r2SCAN meta-GGA gives Ti2Nb4Zn3C3 in C2/c an average QTAIM atomic volume of Ti of 9.7 Å³, an average QTAIM atomic volume of Nb of 14.3 Å³, an average QTAIM atomic volume of Zn of 19.5 Å³ and an average QTAIM atomic volume of C of 11.7 Å³.
r2SCAN meta-GGA predicts that LiP (lithium monophosphide) in P2_1/c has an electron occupation of the 3p subshell per phosphorus atom of 3.9 and an occupied P 3p band center relative to the valence band maximum of -3.46 eV.
r2SCAN meta-GGA predicts that MgInGaS4 in I-4 has an electron occupation of the 5s subshell per indium atom of 0.9, an occupied In 5s band center relative to the valence band maximum of -5.85 eV, an electron occupation of the 5p subshell per indium atom of 1.5, an electron occupation of the 4s subshell per gallium atom of 0.9, an occupied Ga 4s band center relative to the valence band maximum of -7.17 eV and an electron occupation of the 4p subshell per gallium atom of 1.7.
r2SCAN meta-GGA predicts that Mn3Ge in Pmmn has an Im ε_inter at ħω = 0.5 eV of 42, an Im ε_inter at ħω = 0.75 eV of 31, an Im ε_inter at ħω = 1 eV of 25, an Im ε_inter at ħω = 1.25 eV of 25, an Im ε_inter at ħω = 1.5 eV of 24 and an Im ε_inter at ħω = 2 eV of 19.
r2SCAN meta-GGA predicts that MoRhP2 in P6_3/mmc has a width of the energy range where the principal components of Re ε differ in sign of 0.00 eV and an average interband contribution to Im(ε) in the 800–2500 nm range of 16.
r2SCAN meta-GGA gives α-tungsten diphosphide an electron occupation of the 5d subshell per tungsten atom of 5.2, an occupied W 5d band center relative to the Fermi level of -3.81 eV, an electron occupation of the 3p subshell per phosphorus atom of 3.4 and an occupied P 3p band center relative to the Fermi level of -4.95 eV.
r²SCAN+U shifted to the HSE06 gap gives Mg3Co2O7 in Cmc2_1 a calculated onset energy in excess of the band gap Eg of 0.20 eV, a direct-transition absorption onset at α = 10 × 10⁴ cm⁻¹ of 2.14 eV, a direct optical absorption coefficient α at λ = 589 nm of 8.2 per μm and an ideal solar cell efficiency for a 0.5 μm thick absorber with direct absorption only of 23.5 %.
r2SCAN meta-GGA predicts that Sc3Co in Pnma has a total magnetic moment per atom of 0.00 μB/atom.
r2SCAN meta-GGA predicts that MgPtIn5 in P4/mmm has a Vzz(Mg) of 0.72 ×10²¹ V/m², an EFG asymmetry parameter η at the Mg site of 0.00, a magnitude of e²qQ/h at the Mg site of 3.44 MHz and a highest-frequency Mg NQR line of 1.03 MHz.
r2SCAN meta-GGA predicts that ZrMnAs2 in P4/nmm has a zirconium site moment of -0.05 Bohr magnetons and a manganese site moment of 3.47 Bohr magnetons.
r2SCAN meta-GGA predicts that Tb3Mn2C6 in P63/m has a local magnetic moment on Tb excluding 4f moments of -0.04 Bohr magnetons.
r2SCAN meta-GGA gives Y2Ni2Pt5Zn in P4/mbm an electron occupation of the 3d subshell per zinc atom of 10 and an occupied Zn 3d band center relative to the Fermi level of -7.14 eV.